* rhombohedral HgZrI2 [R3m]: r2SCAN+rVV10 conduction-band effective mass 0.55 mₑ